Simulation summary

compound	space group	system	method	remark	surface energy γ [J m-2]
(110)-oriented Tl3Na2Br5 surface	C2/m, no. 12	8.4 Å thick	DFT-r2SCAN	-	0.25
(11-20)-oriented In5NP4 surface	R3m, no. 160	4.0 Å thick	DFT (LDA)	doubtful: it includes the strain energy of another functional's geometry	0.57
(110)-oriented CrMo4Nb surface	P4/mmm, no. 123	8.8 Å thick	DFT-r2SCAN	-	2.85
(100)-oriented MnInF3 surface	Ama2, no. 40	8.1 Å thick	DFT-PBEsol	not the ground state	0.21
(11-20)-oriented ZnKSb surface	P63/mmc, no. 194	9.0 Å thick	DFT-HSE06	-	0.43
Fe3Pd5	P4/mmm	(110) surface, 3.8 Å film	EAM (force field)	-	1.73
(001)-oriented RuAs3 surface	P-1, no. 2	11.6 Å thick	SevenNet-l3i5 (machine-learned potential)	-	0.79
(001)-oriented Ag4Si surface	P-421c, no. 114	8.6 Å thick	DFT-HSE06	doubtful: it includes the strain energy of another functional's geometry	1.09
(110)-oriented NiFe3Mn surface	I4mm, no. 107	5.9 Å thick	DFT-r2SCAN	doubtful	2.08
(11-20)-oriented InBaLiCl6 surface	P312, no. 149	13.1 Å thick	DFT-PBEsol	-	0.19
(010)-oriented Al3InAsSb3 surface	Cm, no. 8	4.3 Å thick	DFT-r2SCAN	-	0.47
CdSnO3	R3c	(11-20) surface, 5.5 Å film	MACE-MPA-0 (machine-learned potential)	-	0.90
(010)-oriented Nb2ZrC3 surface	Immm, no. 71	4.5 Å thick	HSE12s+SOC	doubtful: it includes the strain energy of another functional's geometry	1.81
(110)-oriented half-Heusler CdNaAs surface	-	9.2 Å thick	SCAN+rVV10	doubtful: it includes the strain energy of another functional's geometry	0.49
CsK4H5	C2/m	(010) surface, 8.1 Å film	WC	doubtful: it includes the strain energy of another functional's geometry	0.29
(100)-oriented Ni4Co3Mo surface	I4/mmm, no. 139	8.7 Å thick	DFT-HSE06	doubtful: it includes the strain energy of another functional's geometry	2.01
(10-10)-oriented Zn4Sc3Si2 surface	P-62m, no. 189	5.6 Å thick	HISS	doubtful: it includes the strain energy of another functional's geometry	1.70
(110)-oriented NiInGe surface	F-43m, no. 216	6.3 Å thick	DFT-r2SCAN	-	1.02
(110)-oriented Zn4PdHf surface	P4/mmm, no. 123	10.6 Å thick	DFT-PBEsol	-	1.42
(110)-oriented Al2Pd surface	Fm-3m, no. 225	10.4 Å thick	DFT-r2SCAN	-	1.41
(110)-oriented AlCuPtTi surface	F-43m, no. 216	4.3 Å thick	EAM (force field)	-	1.53
(010)-oriented GaCu2Ca2 surface	C2/c, no. 15	5.6 Å thick	DFT-r2SCAN	-	0.87
(10-10)-oriented In3Au2IrY3 surface	P-62m, no. 189	19.8 Å thick	DFT-PBEsol	-	1.40
(100)-oriented GaAg2BS4 surface	I-4, no. 82	11.0 Å thick	DFT-HSE06	-	0.67